When the (10-10) NiPt$_{5}$ surface (P-62m, hexagonal) (4.1 Å slab) is calculated with PBEsol, the calculated bandgap is 0.0 eV.
We ran HSE06 on Re incorporated on the Ge sublattice in Ge$_{2}$N$_{2}$O (Cmc2$_{1}$, orthorhombic) (8.33% Re-doped) and found that its a is 9.484 angstrom, its b-axis lattice constant is 5.813 angstrom, its cell length c is 5.140 angstrom, its ⟨d$_{NN}$⟩ (dopant site, 4-fold coordination) is 1.916 angstrom and its change in average atomic volume is 1.957 %.
When the (100) surface of B3N2As (I-4m2) (5.7 Å film) is calculated with PBEsol, the work function Φ is 4.0 eV.
When a slab model of the (10-10) surface of BiNaSr (~7 Å thick, indexed on the ordered crystal's axes, outermost Sr replaced by Ca) is calculated with EV93, the electron affinity is 2.9 eV.
We ran r2SCAN on Cl$_{6}$CsI (R-3m, rhombohedral) and found that its a is 10.06 angstrom and its cell length c is 9.009 angstrom.
We ran WC on C$_{2}$SiTi (P3m1, trigonal) and found that its calculated E$_{g}$ (direct) is 1.017 eV.
We ran r2SCAN on the (11-20) Ag$_{2}$Al$_{2}$Cu surface (R3m, rhombohedral) (4.3 Å slab) and found that its work function Φ is 4.2 eV.
We ran TPSSh on a neutral missing Se atom (site 2 of 2) in Cd$_{3}$PbS$_{3}$Se (Cm, monoclinic) (32-atom simulation cell) and found that its calculated max. energy gap near E$_{F}$ is 1.376 eV and its calculated occupied-unoccupied gap is 1.376 eV.
When a neutral O interstitial in As$_{3}$Ga$_{7}$InP$_{5}$ (Pm, monoclinic) (32-site supercell, all Δμ = 0 relative to the elemental phases) is calculated with PBEsol, the ΔE$_{f}$ is -1.2 eV.
When ScPtGa (P-6m2) is calculated with r²SCAN+SOC, the N(E) within ~0.4 eV of E$_{F}$ is 0.534 states/eV per atom.
We ran PBEsol on the (110) AgS$_{2}$Y surface (C2/m, monoclinic) (11.5 Å slab) and found that its valence band maximum below the vacuum level is 5.4 eV.
When Zn incorporated on the Al sublattice (next to 8 Al and 4 W) in Al$_{5}$RuW$_{2}$ (P4/mmm, tetragonal) (1 out of 20) is calculated with r2SCAN, the a is 3.796 angstrom, the cell length c is 8.190 angstrom, the ⟨d$_{NN}$⟩ (dopant site, 12-fold coordination) is 2.784 angstrom and the change in average atomic volume is -0.179 %.
We ran PBEsol on a neutral Ir antisite on the Ta site in IrRhTa (P6$_{3}$/mmc, hexagonal) (36-atom simulation cell) and found that its N(E) within ~0.4 eV of E$_{F}$ is 0.764 states/eV per atom.
When the (100) AsCu$_{2}$SbSr surface (P4/nmm, tetragonal) (8.8 Å slab) is calculated with HSEsol, the calculated bandgap is 0.0 eV.
When a neutral Mn interstitial in Rb2MgMnF6 (P4/mmm) (30-atom cell) is calculated with r2SCAN (remark: not the ground state), the M$_{tot}$ per cell is 18 μB and the maximum local spin moment is 4.414 μB.
When the (11-20) surface of VGaO2 (R-3m) (8.3 Å film) is calculated with PBEsol, the N(E) within ~0.2 eV of E$_{F}$ is 0.310 states/eV per atom.